Computed values

bare W(110) following nitrogen adsorption, 3.5 × 10¹⁴ cm⁻² N added, cell area 0.85 nm² / rev-vdW-DF2//r2SCAN+rVV10 (remark: r2SCAN+rVV10 missed its lab check on level shifts) / electronic work function 5.23 eV / work function change relative to the unmodified surface 0.23 eV
CoSi2, open [11-2] step on the (111) surface, fluorite-type, no reconstruction, one-trilayer-high step from the (597) vicinal surface, 13.2 Å wide terraces with full Si-Co-Si termination, edge termination ranked third in stability by PBEsol at the midpoint of the chemical potential range, minimum coordination number 4 (on Co), Si-deficient by 1 atom per period with respect to the crystal and its terraces / r2SCAN+rVV10 on rescaled PBEsol geometries (remark: this method missed its lab check) / E_step per period (μ halfway between the pure-element limits) 2244 meV / E_step per unit length (μ midway between the pure-element limits) 345.2 meV/Å / step formation energy per period in the Co-rich limit (μ_Co of pure Co) 1920 meV / step formation energy per period in the Si-rich limit (μ_Si of pure Si) 2568 meV
AlSb, point defect K_Al, using elemental reference phases for the atomic chemical potentials / r2SCAN+rVV10 with HSE06 band edges + a polaron self-interaction correction (remark: not converged with the cell's size; not checked against measurements) / midgap formation energy 2.30 eV / stable charge state q at midgap EF -1 e
dissociation of adsorbed CH3CH2I into adsorbed CH3CHI and H on Rh(111) with 1.9 preadsorbed Cp ligands per nm², A = 1.57 nm² / harmonic transition-state theory on RPBE//rev-vdW-DF2 (remark: any barrier to entering the layer is left out; only an estimate, as no saddle converged; may be too fast, as any rise to the separated fragments isn't counted; a reactant or product has no intact minimum; further bonds break past the saddle) / log₁₀ of the reaction probability per gas-surface collision at 300 °C, without blocking by the layer -9.8
the gas-phase protolysis Ru(CH2CHCH2)2(cod) + HI → Ru(CH2CHCH2)(cod)I + CH3CHCH2, cod: 1,5-cyclooctadiene / ωB97X-D3(BJ) / ΔSr(T = 298 K, P = 1 bar) 66.0 J/(mol K) / zero-point energy difference (products minus reactants) 5.6 kJ/mol
β-Ga2O3 (#12), (Be_Ga + Ti_Ga) complex, charge 0, on the Ga site with 4 O at 1.84 to 1.87 Å and the Ga site with 6 O at 1.94 to 2.08 Å, atom: Ti with 6 O at 1.81 to 2.24 Å, part of the defect / DFT-r2SCAN / ground-state Bader charge of Ti 2.31 e
a-InGaZnO (In:Ga:Zn = 10:1:1), Zn atom (bonded to 5 O; to 4 O without the defect; 3.51 Å from the defect) at an O vacancy holding one H (charge -1; as H on metal; the missing O was bonded to 2 In and 1 Ga; nearest metals In at 1.6 Å, In at 2.1 Å, Ga at 2.4 Å, Zn at 3.6 Å and In at 3.9 Å) / LAK on r2SCAN geometries (remark: such values missed their lab check; a learned potential made the glass; it may ionize in a larger cell; metals trap two of the electrons, and in HSE06 such forms are almost never as stable as charge +1) / electric quadrupole interaction constant C_Q(⁶⁷Zn) 17.0 MHz
amorphous phase of In2O3, reaction In-O + NH3 → In-NH2 + H-O of one molecule with one In-O bond, at one 2.24 Å bond picked as typical, with the attacked In bonded to 6 O, and the leaving O to 4 In at angles of 99°, 100° and 103° to the bond, with the molecule beside it, before it reacts / r2SCAN+rVV10 (remark: a learned potential made the glass; other bonds change too) / net Bader charge of the indium atom under attack 1.90 e / QTAIM charge of the leaving O atom -1.26 e / Bader charge q of the N from the incoming molecule -1.38 e / net Bader charge on the transferring H 0.51 e
Ti36Si54N10 in the amorphous state, melt-quenched, static structure / PBEsol + Kubo-Greenwood (remark: the same calculation in r2SCAN missed its lab check on glasses; glasses richer in Si come out far too low; quenched so fast that a real film may be bonded otherwise; a learned potential made the glass) / residual electrical resistivity 178 μΩ·cm
the aqueous cleavage of the Si-H bond of SiH(SiH3)F-H (a cluster model of silicon) by OH⁻, 3 further explicit waters, etchant at 1 mol/L, associative path / ωB97M-V/C-PCM//B3LYP-D4 (remark: this method missed its lab check) / Gibbs energy change from the separated reactants to the first intermediate (adduct) at 25 °C -26.1 kJ/mol / ΔG(separated reactants → Int2) at 25 °C, with the bond cleaved and a new substituent on the central atom 12.6 kJ/mol / ΔG(separated reactants → product complex) at 25 °C -101.0 kJ/mol
the aqueous cleavage of the Si-H bond of SiH(GeH3)(OH)-H (a cluster model of SiGe) by F⁻, 3 further explicit waters, etchant at 1 mol/L, an alternative to the lowest path found, associative path / ωB97M-V/C-PCM//B3LYP-D4 (remark: this method missed its lab check; rough, as a constrained structure stands in for a saddle) / Δ‡G at 25 °C (greatest increase from the reactants or any preceding local minimum) 79.4 kJ/mol
Si–Si bond-breaking reaction of OH⁻ with SiH3-SiH3, a cluster model for silicon, in water, 4 additional explicit water molecules, 1 M etchant, associative mechanism / PBE0-D3(BJ)/SMD//B3LYP-D4 (remark: this method missed its lab check) / Δ‡G at 25 °C (greatest increase from the reactants or any preceding local minimum) 49.5 kJ/mol / log₁₀(k_TST/s⁻¹) per bond (25 °C, [etchant] = 1 M) 4.1
additional rhodium atom in the amorphous Hf2Si2O5N2 matrix, charge state q = +3, electron chemical potential at midgap, average over the cells' most stable sites / r2SCAN+rVV10 on r2SCAN geometries (remark: not checked against measurements; a learned potential made the glass; charge or spin leaves the guest in some cells) / E_sol vs. bulk Rh 3.61 eV / solution energy relative to a free Rh atom -2.18 eV
bare alpha-Al2O3 (0001), surface Al atom (bonded to 3 O, and to I of the adsorbate; 0.4 Å above the adsorbate-free surface's top heavy atom; one of 3 alike) beside intact adsorbed TiI4, surface concentration Γ = 0.73 nm⁻² / PBEsol ΔSCF on r2SCAN+rVV10 geometries (remark: its lab check passed, but had no case like this; partly dissociated, with a bond stretched by over 18%; at best metastable, as a reacted form is lower) / Al 2p3/2 binding energy shift relative to the substrate peak 0.12 eV
interstitial H in amorphous In-La oxide (In:La = 5:1) / DFT-HSE06 (remark: a learned potential made the glass; not checked against measurements; the RPA puts such levels lower in energy; some of its traps are shallow in r2SCAN, and may ionise in a larger cell) / standard deviation of the (+1/-1) charge transition level over sites 0.31 eV / site-to-site standard deviation of the +1/-1 thermodynamic transition level, allowing any energy-lowering hop in each charge state 0.31 eV
ZnO, (N_O + Na_Zn) complex, charge -1, spin 1/2, about C3v symmetry, nucleus: O with 4 Zn at 1.96 to 2.01 Å, 3.01 Å from the atom with the most spin, mean of 3 alike / DD-PBE0 on HSE06 geometries / isotropic hyperfine parameter a for ¹⁷O -12.4 MHz / electron–nuclear dipolar coupling constant T for ¹⁷O (A∥ = A_iso + 2T) -4.33 MHz / e²qQ/h for ¹⁷O 0.48 MHz / site spin magnetisation (Voronoi-cell integration) 0.023 electrons